compound	symmetry	functional	result
zircon-type ScAsO4	I41/amd	r²SCAN	clamped-ion permittivity ε_∞ computed with the r2SCAN functional 3.84
Zn2Sr2As3(111) surface	C2/m	r²SCAN	surface energy γ 0.56 J/m^2